Calculations on the dissociation of adsorbed CH3C(CH3)CH3 into adsorbed CH3C(CH2)CH3 and H on the Al/Ru-terminated RuAl(110) surface with RPBE//rev-vdW-DF2 yield an Ea from the adsorbed reactant of 0.02 eV.
Calculations on the reaction Ir(EtCp)(chd)* → Ir(cyclo[CH2CHCHCHCHCH])(EtCp)* + H* on Ir(211) (chd: 1,3-cyclohexadiene) with optB88-vdW//rev-vdW-DF2 (remark: the same calculation in rev-vdW-DF2 missed its lab check; an adsorbate's ring lies on the surface, and has nearly left its metal; DFT didn't follow the whole path) yield an Ea from the adsorbed reactant of 0.11 eV.
With r2SCAN+rVV10//rev-vdW-DF2, we obtain for breakdown of Mo(PF3)6* into Mo(PF3)5* and PF3* on an Mo(110) surface carrying a preadsorbed N layer of 4.6 atoms per nm² (slab cell with a surface area of 1.75 nm²) (remark: the same calculation in rev-vdW-DF2 missed its lab check on clean surfaces' barriers; the layer rearranges into a higher form than its reference, and a lower one may exist; the search may have missed a lower arrangement of the layer; only an estimate, as no saddle converged) an Ea from the adsorbed reactant of 2.00 eV and a TS energy vs. gas-phase reactant of 1.22 eV.
With rev-vdW-DF2, we obtain for CH3CH2OH* → CH3CHOH* + H*, Ru(0001), 1.9 chd nm⁻² precoverage (1.59 nm² cell, chd: 1,3-cyclohexadiene) (remark: this method missed its lab check on clean surfaces' barriers) an Ea from the adsorbed reactant of 0.72 eV and an ETS − E(separately adsorbed products) of 0.93 eV.